Computed values

compound, case, theory, remark, result
SeZn, "complex formed by a substitutional In impurity at the Zn site and a vacant Se site, charge state -1", DFT-r2SCAN, "such values missed their lab check, which had only other elements", "Zn 2p E_B(defective) − E_B(pristine) in the initial-state picture for an atom 2.8 Å from the defect centre -0.18 eV; Se 3d E_B(defective) − E_B(pristine) in the initial-state picture for an atom 2.9 Å from the defect centre -0.42 eV; initial-state chemical shift of the Zn 2p binding energy with respect to the defect-free host, averaged over 2 atoms located 2.9 Å from the center of the defect -0.52 eV; initial-state chemical shift of the Se 3d binding energy with respect to the defect-free host, averaged over 2 atoms located 3.0 Å from the center of the defect -0.43 eV; initial-state chemical shift of the Se 3d binding energy with respect to the defect-free host, averaged over 2 atoms located 4.0 Å from the center of the defect -0.45 eV; initial-state chemical shift of the Zn 2p binding energy with respect to the defect-free host, averaged over 2 atoms located 4.1 Å from the center of the defect -0.28 eV"
OZn, "complex formed by a substitutional Li impurity at the Zn site and an interstitial Li atom, charge state 0", DFT-r2SCAN, "such values missed their lab check, which had only other elements", "initial-state chemical shift of the Zn 2p binding energy with respect to the defect-free host, averaged over 4 atoms located 3.1 Å from the center of the defect 0.19 eV; initial-state chemical shift of the zinc 2p binding energy with respect to the defect-free host, averaged over 2 atoms 3.4 Å from the defect centre (3rd of 3 environments at that distance in descending order of value) -0.19 eV; initial-state chemical shift of the zinc 2p binding energy with respect to the defect-free host, averaged over 2 atoms 3.4 Å from the defect centre (2nd of 3 environments at that distance in descending order of value) -0.03 eV; initial-state Zn 2p core-level binding-energy shift relative to the perfect crystal (single atom 3.4 Å from the defect center, highest value among 3 inequivalent sites at that distance) 0.09 eV"